DFT results

Within DFT (PBE), ordered BaZr0.5Ti0.5O3 (P4/mmm) (ε = +2% along [001], all other strain components zero) is found to have a ΔE vs. the undeformed cell of 4.466 meV per atom and a uniaxial stress (tension positive) of 5.066 GPa.